DFT results

| Compound | System | Functional | Remark | Result |
|---|---|---|---|---|
| *AlClF$_{2}$ → *AlClF + *F on Ni$_{2}$Al$_{3}$(10$\bar{1}$1) (Al-terminated) | - | optB88-vdW//rev-vdW-DF2 | the same calculation in rev-vdW-DF2 missed its lab check | activation barrier from the adsorbed reactant 0.55 eV; energy of the transition state relative to the gas-phase reactant -2.14 eV |
| bond cleavage in HCOOH* to yield COOH* and H* on Rh(111) with an acetylacetonate adlayer of 1.3 ligands nm⁻² | 1.57 nm² cell, acac: acetylacetonate | r2SCAN+rVV10//rev-vdW-DF2 | the same calculation in rev-vdW-DF2 missed its lab check on clean surfaces' barriers; the slab's lower magnetic state isn't used | activation barrier from the adsorbed reactant 0.42 eV; reverse activation barrier from the separately adsorbed products 1.26 eV |
| the reaction SiHF2* → SiHF* + F* on Ir(100) | - | r2SCAN+rVV10//rev-vdW-DF2 | the same calculation in rev-vdW-DF2 missed its lab check; only an estimate, as no saddle converged; further bonds break past the saddle; the top lies below the separated reactants or products | activation barrier from the adsorbed reactant 0.51 eV |
| the reaction Ru(Me-amd)2(CO)2* → Ru(CH3NC(CH3)NCH2)(Me-amd)(CO)2* + H* on Ru(0001) precovered with 5.0 CH3 per nm² | 1.59 nm² cell, Me-amd: N,N'-dimethylacetamidinate | rev-vdW-DF2 | this method missed its lab check on clean surfaces' barriers | activation barrier from the adsorbed reactant 0.60 eV |
| reaction Ni(tmeda)Cl2* → Ni(CH3N(CH3)CH2CHN(CH3)CH3)Cl2* + H* on Al/Ni-terminated NiAl(110) precovered with 11.0 H per nm² | 1.64 nm² cell, tmeda: tetramethylethylenediamine | rev-vdW-DF2 | this method missed its lab check on clean surfaces' barriers; the surface itself rearranges | activation barrier from the adsorbed reactant 2.70 eV; energy of the transition state relative to the gas-phase reactant 0.90 eV; energy of the transition state less that on the clean surface, both relative to the gas 0.35 eV |
| reaction MoCp2Cl2* → MoCp2Cl* + Cl* on Mo(110) precovered with 14.3 Zn per nm² | 1.75 nm² surface supercell | RPBE//rev-vdW-DF2 | - | activation barrier from the adsorbed reactant 0.06 eV; energy of the transition state relative to the gas-phase reactant 0.04 eV |
| the reaction Al(CH3)BrCl* → Al(CH3)Cl* + Br* on Al-terminated D023-ZrAl3(110) | - | optB88-vdW//rev-vdW-DF2 | the same calculation in rev-vdW-DF2 missed its lab check | activation barrier from the adsorbed reactant 0.06 eV; energy of the transition state relative to the gas-phase reactant -1.91 eV |
| CH$_{2}$NC(CH$_{3}$)NCH(a) → CHNC(CH$_{3}$)NCH(a) + H(a) on RuAl(110)-Al/Ru | - | RPBE//rev-vdW-DF2 | - | activation barrier from the adsorbed reactant 0.24 eV |
| CH$_{2}$CH$_{2}$NH$_{2}$(a) → CHCH$_{2}$NH$_{2}$(a) + H(a) on CoSi$_{2}$(110)-Co/Si | - | RPBE//rev-vdW-DF2 | - | activation barrier from the adsorbed reactant 0.96 eV |
| reaction CoCp(CO)2* → Co(CO)2* + (Cp)* on Co/Si-terminated CoSi(100) precovered with 14.1 Si per nm² | 1.56 nm² surface supercell | RPBE//rev-vdW-DF2 | the surface itself rearranges; the barrier may be too high, as the path starts above the reactants' lowest state; DFT didn't follow the whole path; the reactant is unbound in this method, so this means little | activation barrier from the adsorbed reactant 0.16 eV |
| the reaction Ti(CH3)Cl* → TiCl* + CH3* on Si/Ti-terminated C54-TiSi2(131) (axes a < b < c) | - | RPBE//rev-vdW-DF2 | the surface itself rearranges | activation barrier from the adsorbed reactant 1.34 eV |
| SiHCl$_{3}$(ads) → SiCl$_{3}$(ads) + H(ads) on iPr-amd-precovered (1.3 nm⁻²) Ni/Si-terminated NiSi(111) | 1.54 nm² cell, iPr-amd: N,N'-diisopropylacetamidinate | RPBE//rev-vdW-DF2 | the layer rearranges into a higher form than its reference, and a lower one may exist; the reactant is unbound in this method, so this means little | activation barrier from the adsorbed reactant 0.95 eV |
| the reaction Ta(NH2)Cp(CO)3* → TaCp(CO)3* + NH2* on N-terminated ε-TaN(10-11) | - | r2SCAN+rVV10//rev-vdW-DF2 | the same calculation in rev-vdW-DF2 missed its lab check | activation barrier from the adsorbed reactant 0.00 eV |